Formula & Space group & Case & Functional & Remark & Result \\
\hline
tetragonal P42/nmc ZrO₂ with Sr substituting 3.12% of the cation sites and charge-compensating vacancies on 1.56% of the O sites & - & +1% biaxial strain relative to the polar phase's (001) plane, lowest-energy orientation for this phase, one Zr₃₁SrO₆₃ SQS cell & DFT (LDA) & not checked against measurements; the tetragonal cell is distorted, and is tetragonal only on average & short lattice constant of the pseudocubic cell 5.025 Å; middle pseudocubic lattice parameter 5.071 Å; longest pseudocubic lattice constant 5.275 Å \\
IGZO & P2/m & substitutional Ag impurity at the Ga site (Ag_Ga), Ga and Zn ordered in rows, charge -1, spin 1/2, about Cs symmetry, nucleus: Zn with 5 O at 2.00 to 2.13 Å, 3.12 Å from the atom with the most spin, mean of 2 alike & PBEsol on HSE06 geometries & the isotropic part lacks core polarization & ⁶⁷Zn isotropic hyperfine interaction A_iso -4.96 MHz; ⁶⁷Zn dipolar hyperfine coupling T (A∥ = a_iso + 2T) 0.20 MHz \\
beta-silicon nitride & - & complex formed by a substitutional P impurity at the Si site and a substitutional P impurity at the Si site (P_Si–P_Si), charge -1, spin 1/2, about C1 symmetry, nucleus: P with 2 N at 1.73 to 1.76 Å, part of the defect and with the most spin & DD-PBE0 on HSE06 geometries & this charge is never the stable one; the isotropic part lacks core polarization & ³¹P Fermi contact hyperfine constant 324 MHz; dipolar ³¹P hyperfine coupling T (A∥ = A_iso + 2T) 263 MHz \\
hydroxylated m-ZrO₂(1̄11), bridging OH coverage 4.5 nm⁻² & - & methoxo(methyl)bis(methylcyclopentadienyl)hafnium adsorbed, in-plane cell area 1.33 nm² & HSE06-D3(BJ)//r2SCAN+rVV10 & not checked against measurements; includes a rearrangement of the surface & molecular E_ads, negative for exothermic adsorption -1.91 eV \\
the gas-phase reaction SiPh(OMe)3 + H2O → Si(OH)(OMe)3 + C6H6 & - & - & PBE0-D3(BJ) & - & magnitude of the imaginary vibrational frequency at the first-order saddle point 1212 cm-1; dTS(O-H), breaking bond 1.262 Å; dTS(Si-C), breaking bond 2.128 Å; C-H distance of the forming bond at the TS 1.330 Å; Si-O distance of the forming bond at the TS 1.876 Å \\
silicon & - & complex formed by substitutional Zn and Fe at an interstitial site (Zn_Si–Feᵢ), charge -1, spin 3/2, about C3v symmetry, nucleus: Si with 3 Si at 2.34 to 2.37 Å, 1 Zn at 2.42 Å and 1 Fe at 2.65 Å, 2.65 Å from the atom with the most spin, mean of 3 alike & PBEsol on HSE06 geometries & - & atomic spin population (Voronoi partitioning) 0.066 electrons \\
hydrogenated amorphous silicon carbide (SiC:H) with 42% H (modelled as Si40C44H60) & - & one Kr atom, at one cell's bottleneck, centred 1.53 Å from the nearest atom of the undisturbed glass, closest contact Kr to H 2.46 Å & r2SCAN on r2SCAN+rVV10 geometries & not checked against measurements; the glass is a bond-switching model & Ea for permeation (highest transition state on the easiest route through the glass vs. the free gas) 1.95 eV; overall diffusion barrier along the optimal minimum-energy path (MEP) through the glass, referenced to the lowest-energy site 1.74 eV \\
monoclinic (P21/c) Hf0.5Zr0.5O2 with Al on 12.5% of the cation sites and compensating vacancies on 3.12% of the O sites & - & clamped to the polar phase's (001) plane at +2% biaxial strain, in its own lowest orientation, one quasi-random Hf14Zr14Al4O62 cell & DFT-PBEsol & not checked against measurements & mean strain-clamped static permittivity, electronic plus ionic 19.0; low-frequency clamped dielectric constant normal to the film, long and twofold axes in-plane 20.7; average ion-clamped dielectric constant ε∞ 4.89; minimum principal static dielectric constant (clamped, constant strain) 16.5; middle eigenvalue of the static dielectric tensor at fixed strain 19.1; highest principal component of the static clamped-strain permittivity 21.5 \\
boron carbide & Cm & Ti at an interstitial site (Tiᵢ), optimal growth conditions for doping, Ti at -3.05 eV on a chemical-potential scale where the pure element is 0 & r2SCAN with HSE06 band edges & a lower state may be missing; an unsure finite-size correction; not checked against measurements & formation energy (charge +4, Fermi level at VBM) 3.84 eV; formation energy (charge +3, Fermi level at VBM) 4.09 eV; formation energy (charge -4, Fermi level at VBM) 21.95 eV \\
Y₂O₃(111) (bixbyite, clean surface) & - & surface Y atom (bonded to 6 O; 1.0 Å below the surface's top heavy atom; one of 4 alike) & HSE06 ΔSCF on r2SCAN+rVV10 geometries & its lab check passed, but had no case like this; its calibration, in a metal, may not carry over; less sure for a transition metal in a compound & yttrium 3d5/2 ionisation energy referred to the vacuum level and calibrated against one measured line 160.49 eV \\
gas-phase reaction ScCp2(OtBu) → ScCp2 + OtBu & - & - & ωB97M-V//PBE0-D3(BJ) & not checked against measurements; unsure, as CCSD(T) disagrees & bond dissociation energy at 298 K (as an enthalpy) 440.2 kJ/mol; Gibbs free energy of reaction at 298 K and 1 bar 382 kJ/mol; Gibbs free energy of reaction at 500 K and 1 bar 342 kJ/mol; Gibbs free energy of reaction at 700 K and 1 bar 302 kJ/mol \\
amorphous SiO₂ with 4.1×10¹⁴ OH/cm² & - & Mo(CO)6 adsorbed on a full inhibitor layer of (dimethylamino)trimethylsilane (bound by SiMe3(NMe2) + H* → SiC3H9* + C2H7N; 2.8 per nm²), in-plane cell area 1.45 nm² & r2SCAN+rVV10 & one patch of a glass that a learned potential made; the slab has a lower form & closest approach of the molecule's O to any inhibitor H atom 2.59 Å; z-position of the precursor Mo relative to the top heavy atom of the undisturbed layer 1.8 Å; Q_Bader(adsorbate) -0.03 e \\
decomposition of surface-bound SiH₃N(CH₃)₂ to surface-bound SiH₂N(CH₃)₂ and hydrogen adatom on Mo(111) & - & - & optB88-vdW//rev-vdW-DF2 & the same calculation in rev-vdW-DF2 missed its lab check; it probably has a faster way to split & Ea from the adsorbed reactant 0.02 eV; ETS relative to the gas-phase reactant -2.22 eV \\
gas-phase dissociative ionization e⁻ + MoOCl(NMe2) → MoCl(NMe2) + O⁺ + 2 e⁻ & - & - & B2GP-PLYP-D3(BJ)//ωB97X-D3(BJ) & not checked against measurements; a ground state's spin is unsure & reaction threshold energy from thermochemistry at 0 K 20.39 eV \\
P42/nmc ZrO₂ containing 6.25 cation% Ge and non-compensating O vacancies on 3.12% of the O sublattice & - & 0 GPa, Zr₃₀Ge₂O₆₂ quasirandom supercell, single configuration & DFT (LDA) & not checked against measurements & short lattice constant of the pseudocubic cell 5.034 Å; middle pseudocubic lattice parameter 5.035 Å; longest pseudocubic lattice constant 5.104 Å \\
Ru & P63/mmc & jump of one solute Pd atom into a neighboring Ru vacancy, 2.64 Å jump with fractional vector 0.33, 0.67, 0.5 & RPBE + a wind-force scattering model & the same calculation in r2SCAN missed its lab check; the calculated sign isn't robust; its sign is often wrong in transition metals & wind effective valence times resistivity, K, with the current parallel to the atomic jump (negative sign for a wind force along the electron flow) 11 μΩ-cm \\
aqueous cleavage of the Si-Si bond of SiH(OH)-SiH2 in the ring SiH(OH)(SiH2)3 (a cluster model of amorphous silicon) by water & - & neat H₂O, direct path not via an adduct, 3 added explicit H₂O & PBE0-D3(BJ)/SMD//B3LYP-D4 & this method missed its lab check; the change with temperature is unreliable & log10 of the per-bond transition state theory rate in s⁻¹ at 80 °C in pure H2O 2.0; log10 of the per-bond transition state theory rate in s⁻¹ at 160 °C in pure H2O 2.5 \\
a free-standing (-111) film of 2 cation layers cut from monoclinic (P21/c) Hf0.5Zr0.5O2 & - & Hf and Zr in alternate planes, with 4 × (O replaced by 2 F) on each face per 44 Å² cell & r2SCAN+rVV10 & not checked against measurements; it may have no barrier to the lower form; only metastable & CN_eff (cation layer 1 from the higher-E_vac side) 6.6; CN_eff (cation layer 2 from the higher-E_vac side) 6.4 \\
amorphous TiO₂ with 4.1×10¹⁴ OH/cm² & - & reaction C6H11O* + H2O → C6H12O + OH* at a full inhibitor layer of 3-hexyne (bound by hexyne + H* → C6H11*; 2.7 per nm²), lateral cell area 1.46 nm², under 10 Pa of gas & transition-state theory on rev-vdW-DF2//r2SCAN+rVV10 & r2SCAN+rVV10 missed its lab check on layers' densities and losses; one patch of a glass that a learned potential made; the loss may only thin the layer & log10(net TOF / s⁻¹) at 150 °C, without competing reactions -1.4; log10(net TOF / s⁻¹) at 250 °C, without competing reactions -1.1; log10(net TOF / s⁻¹) at 350 °C, without competing reactions -0.8; log10(net TOF / s⁻¹) at 450 °C, without competing reactions -0.6 \\
gas-phase reaction cyclo[C(CH3)CH2CH2CH2CH2CH] → cyclo[C(CH3)CHCH2CH2CHCH] + H2 & - & - & PBE0-D3(BJ) & not checked against measurements & enthalpy of reaction at 298 K 127.8 kJ/mol; reaction entropy at 298 K and 1 bar 125 J/(mol K) \\
gaseous MoBr3⁺ & - & triplet, cation of: molybdenum tribromide & ωB97X-D3(BJ) & - & shortest distance from the central molybdenum atom to a ligand bromine atom 2.289 Å; longest Mo–Br distance from the central atom to a ligand 2.307 Å; narrowest Br–Mo–Br angle 115 °; maximum bond angle θ(Br-Mo-Br) 129 ° \\
1 ML H(fcc)/Co(0001) & - & surface Co atom (bonded to 12 Co; 2.0 Å below the surface's top heavy atom; one of 16 alike) & RPBE ΔSCF on r2SCAN+rVV10 geometries & about the mean of a spin-split line & binding energy offset of the cobalt 2p3/2 photoemission peak from the substrate's own peak -0.02 eV \\
zircon (ZrSiO₄) & - & Zr vacancy (V_Zr), charge -3, spin 1/2, about Cs symmetry, nucleus: Zr with 8 O at 2.13 to 2.28 Å, 4.59 Å from the atom with the most spin & PBEsol on HSE06 geometries & this charge is never the stable one; the state is in doubt & CQ(⁹¹Zr) -22.2 MHz; atomic spin population (Voronoi partitioning) -0.001 electrons \\
amorphous ternary oxide containing indium and zinc in a mole ratio of 1 to 3 & - & Zn atom (neighbours O at 1.92, 1.96, 1.99 and 2.04 Å; nearest metal Zn at 2.62 Å; 2.15 Å from the defect) at an O vacancy (charge +1; the missing O was bonded to 1 In and 3 Zn; nearest metals In at 1.9 Å, Zn at 2.2 Å, Zn at 2.5 Å, Zn at 2.5 Å and In at 3.3 Å) & HSE06 on r2SCAN geometries & a learned potential made the glass; it may ionize in a larger cell; this form is never the stable one in HSE06 & integrated s spin density within the atom's PAW sphere 0.004 electrons; p-projected spin density integrated over the atomic PAW sphere 0.004 electrons; d-orbital spin population in the atom's PAW sphere 0.009 electrons \\
ScAg4 & I4/m & r2SCAN structure & LAK & - & ballistic conductance per unit area across the (001) plane 0.437 ×10¹⁵ S/m²; ballistic conductance per unit area across the (100) plane 0.432 ×10¹⁵ S/m²; ballistic conductance per unit area across the (110) plane 0.461 ×10¹⁵ S/m²; ballistic conductance per unit area across the (101) plane 0.465 ×10¹⁵ S/m²; ballistic conductance per unit area across the (111) plane 0.481 ×10¹⁵ S/m² \\
theta-TaN & P-6m2 & Si on Ta's site & RPBE & a doubtful electronic state; not checked against measurements & P_min, lowest principal value of the elastic dipole tensor Pij (P > 0 for expansion) -5.6 eV; intermediate principal elastic dipole component (sign convention: positive = expansive) -5.6 eV; highest principal component of the elastic dipole tensor, P_max (positive for expansion of the host) 4.8 eV \\
a-InGaZnO (In:Ga:Zn = 4:1:1) & - & Zn atom (bonded to 3 O; 3.61 Å from the defect) at an O vacancy (charge +2; the missing O was bonded to 2 In and 2 Zn; nearest metals In at 2.0 Å, Zn at 2.4 Å, In at 2.7 Å, Zn at 2.8 Å and In at 3.4 Å) & HSE06 on r2SCAN geometries & such values missed their lab check; a learned potential made the glass; includes a lasting rearrangement of the glass & QCC C_Q for Zn-67 56.3 MHz \\
supported Al_3 cluster on bare TiN(111), Ti-terminated & - & most stable configuration found, no reaction with the surface & r2SCAN+rVV10 & this method missed its lab check; the slab's magnetism may be an artefact & Eb = [n E_adatom/slab − E_cluster/slab − (n − 1) E_slab]/n 0.42 eV; energy required to detach a single atom from the cluster onto the bare surface as an isolated adatom 0.92 eV; energy per atom relative to the bulk metal -0.50 eV; cluster binding energy per atom with respect to atoms in vacuum (> 0 if bound) 4.24 eV \\
W & Im-3m & jump of one solute Nb atom into a neighboring W vacancy, 2.74 Å jump with fractional vector 0.5, 0.5, 0.5 & RPBE & not checked against measurements & forward hop barrier 1.40 eV \\
lanthanum-doped ZrO₂ in the polar Pca2_1 phase, La on 12.5% of cation sites with compensating V_O on 3.12% of O sites & - & (001) film, +2% biaxial strain, Zr₂₈La₄O₆₂ SQS cell, single domain, axis 1 = long axis, axis 3 ∥ P (fluorite reference) & DFT (LDA) & not checked against measurements; the polar phase is strongly distorted & elastic constant C11 244 GPa; elastic constant C22 346 GPa; elastic constant C33 336 GPa; elastic constant C23 124 GPa; elastic constant C13 80 GPa; elastic constant C12 79 GPa \\
InGaZnO4 (R3m) with Al on 11.1% of the Ga sites (1.4×10²¹ cm⁻³) & - & crystal with Ga and Zn in separate layers, periodic array of neutral dopants, at the undoped r2SCAN lattice, no spin-orbit coupling & TASK on r2SCAN geometries & not checked against measurements & conduction band velocity normalized to the undoped band's at the level one electron per dopant would reach (corrected for the dopant array's band folding) 0.99; unfolded CB spectral weight at EF assuming 1 e⁻ per dopant 99 %; proportion of conduction-band wavefunction weight on Al sites at EF assuming one electron per dopant 0.5 %; percentage contribution of the replaced atom to the undoped conduction band, at the level it would fill to if each dopant gave one electron 2.1 % \\
vitreous Y₂Si₂O₇ & - & reaction Y-O + H2O → Y-OH + H-O of one molecule with one Y-O bond, single representative site, r(Y–O) = 2.31 Å, 7 O on the attacked Y, 1 Si + 2 Y on the leaving O, angles to the bond 87°/127° & r2SCAN+rVV10 & a learned potential made the glass; the highest of 2 saddles; the H passes by way of another atom; the attacked bond doesn't fully break & calculated HOMO–LUMO gap of the transition-state cell at Γ 4.40 eV \\